DFT results

| crystal | symmetry | case | functional | remark | surface formation energy [J m-2] |
|---|---|---|---|---|---|
| Cs2NF(100) surface | Imm2 | 5.6 Å film | PET-MAD-S 1.6 (machine-learned potential) | - | -1.21 |
| SnSi4C3Ge2(11-20) surface | R3m | 3.5 Å film | PBEsol | doubtful: it includes the strain energy of another functional's geometry | 0.70 |
| Pt2Si(100) surface | I4/mmm | 7.9 Å film | SevenNet-l3i5 (machine-learned potential) | doubtful | 1.14 |
| gamma-TaNO(110) surface | - | 11.1 Å film | PBEsol | - | 0.93 |